Computed values

monoclinic hafnium oxide, Lu-Cu pair (Lu_Hf–Cu_i), charge -2, atom: Lu with 7 O at 2.20 to 2.33 Å and 1 Cu at 2.60 Å, part of the defect by r2SCAN -> Lu Bader charge q (ground state) 2.14 e